Computed values

Compound; Case; Method; Result
product complex of the gas-phase silylation NbH3Cp2 + SiH4 → NbH3(SiH3)Cp + CpH; spin multiplicity 1; ωB97X-D3(BJ); "hydrogen–carbon distance for the bond that the reaction forms 1.10 Å; H-C Mayer bond order (bond formed by the reaction) 0.95"
the transition state of the gas-phase protolysis Mo(CH2CHCH2)Cp(CO)2 + HN(CH3)2 → Mo(N(CH3)2)Cp(CO)2 + CH3CHCH2; singlet path; ωB97X-D3(BJ); "incipient H–C bond distance 1.27 Å; Mayer bond order of the forming H-C bond 0.71"
transition state of the gas-phase protolysis Rh(CH2CHCHCH2)Cp + CH3C(O)OH → Rh(CH2CHCHCH2)(CH3C(O)O) + CpH; on the singlet potential energy surface; ωB97X-D3(BJ); "incipient H–C bond distance 1.39 Å; Mayer bond order of the forming H-C bond 0.47"
transition state of the gas-phase protolysis MgCp2 + N2H4 → Mg(NH2NH)Cp + CpH; on the singlet potential energy surface; ωB97X-D3(BJ); "incipient H–C bond distance 1.24 Å; Mayer bond order of the forming H-C bond 0.65"
TS for gas-phase protolytic ligand exchange between Al(C2H5)3 and CH3C(O)OH forming Al(CH3C(O)O)(C2H5)2 with release of C2H6; on the singlet potential energy surface; ωB97X-D3(BJ); "incipient H–C bond distance 1.50 Å; Mayer bond order of the forming H-C bond 0.33"
the transition state of the gas-phase protolysis Rh(CH2CHCHCH2)Cp + CH3OH → Rh(CH2CHCHCH2)(CH3O) + CpH; singlet path; ωB97X-D3(BJ); "incipient H–C bond distance 1.32 Å; Mayer bond order of the forming H-C bond 0.56"
the transition state of the gas-phase protolysis SiH(CH3)3 + CH3C(O)OH → SiH(CH3)2(OC(CH3)(O)) + CH4; singlet path; ωB97X-D3(BJ); "incipient H–C bond distance 1.35 Å; Mayer bond order of the forming H-C bond 0.47"
product complex of the gas-phase protolysis Cu(P(CH3)3)Cp + HCOOH → Cu(P(CH3)3)(HCOO) + CpH; spin multiplicity 1; ωB97X-D3(BJ); "hydrogen–carbon distance for the bond that the reaction forms 1.10 Å; H-C Mayer bond order (bond formed by the reaction) 0.91"
intermediate of the gas-phase silylation Pt(CH3)2(cod) + SiHCl3 → Pt(SiCl3)(CH3)(cod) + CH4; "singlet, whose only reacting bonds are the old Pt-C and the new Pt-Si; cod: 1,5-cyclooctadiene"; ωB97X-D3(BJ); "hydrogen–carbon distance for the bond that the reaction forms 2.47 Å; H-C Mayer bond order (bond formed by the reaction) 0.03"
transition state of the gas-phase reaction CoCp2 + C6H5OH → Co(OC6H5)Cp + CpH; "doublet path; second reactant: a molecular model of a phenolic hydroxyl; surface modeled: an oxidised carbon mask, or a resist"; ωB97X-D3(BJ); "incipient H–C bond distance 1.33 Å; Mayer bond order of the forming H-C bond 0.53"
transition state for the gas-phase protolysis reaction Al(C2H5)2Cl + HCl → Al(C2H5)Cl2 + C2H6; on the singlet potential energy surface; ωB97X-D3(BJ); "incipient H–C bond distance 1.67 Å; Mayer bond order of the forming H-C bond 0.16"